| compound | space group | theory | result |
|---|---|---|---|
| Rh4O3 | R32 | r²SCAN | calculated density 9.42 g/cm³; decomposition energy (negative if stable) 72 meV/atom; cohesive energy 4.89 eV per atom; D(EF) 0.39 per eV per atom |
| FeSeF7 | R3m | r²SCAN+U+rVV10 | calculated density 2.74 g/cm³; decomposition energy (negative if stable) 39 meV/atom |
| ZrWO4 | P21/c | r²SCAN | calculated density 8.18 g/cm³; decomposition energy (negative if stable) 23 meV/atom; cohesive energy 7.07 eV per atom; D(EF) 0.07 per eV per atom |
| h-W2N3 | - | r²SCAN | calculated density 12.17 g/cm³; cohesive energy 6.25 eV per atom; D(EF) 0.347 per eV per atom |